DFT results

r2SCAN predicts that cubic TbTaRu2 (Fm-3m) (remark: 4f moments left out) has a net magnetic moment μ of 0.00 μB per atom. r²SCAN+rVV10 gives orthorhombic Tl3InCl4 (Pmmn) a net magnetic moment μ of 0.00 μB per atom. r²SCAN+rVV10 gives cubic BaPdBi (P213) a net magnetic moment μ of 0.00 μB per atom. r2SCAN gives orthorhombic NbPt2 (Immm) a net magnetic moment μ of 0.00 μB per atom. r²SCAN+rVV10 predicts that monoclinic AgPO3 (P21/c) has a net magnetic moment μ of 0.00 μB per atom. r²SCAN+rVV10 gives tetragonal CsSnICl2 (P4/mbm) a net magnetic moment μ of 0.00 μB per atom. r²SCAN+rVV10 gives cubic ZnIn2S4 (Fd-3m) a net magnetic moment μ of 0.00 μB per atom. r²SCAN+rVV10 predicts that tetragonal RbNa2H2F (I-4m2) has a net magnetic moment μ of 0.00 μB per atom. r²SCAN+rVV10 gives orthorhombic Nb8Pd (Fmmm) a net magnetic moment μ of 0.00 μB per atom. PBEsol predicts that tetragonal Cs2PbClF3 (I4mm) has a net magnetic moment μ of 0.00 μB per atom. r2SCAN predicts that tetragonal Ca3BC2 (P4/mmm) has a net magnetic moment μ of 0.11 μB per atom. r²SCAN+rVV10 gives Cs2WBr6 (Fm-3m) a net magnetic moment μ of 0.00 μB per atom.